Calculated properties

* amorphous InGaZnO₄ quenched at 270 K/ps, Zn atom (bonded to 4 O; 2.60 Å from the defect) at interstitial H (charge -1; as a hydroxyl; nearest metals Zn at 2.6 Å, In at 2.7 Å, In at 2.7 Å, In at 2.7 Å and In at 2.9 Å): r2SCAN (remark: such values missed their lab check; a learned potential made the glass; it may ionize in a larger cell; metals trap two of the electrons, and in HSE06 such forms are almost never as stable as charge +1) electric quadrupole interaction constant C_Q(⁶⁷Zn) 28.9 MHz, quadrupole asymmetry parameter η 0.38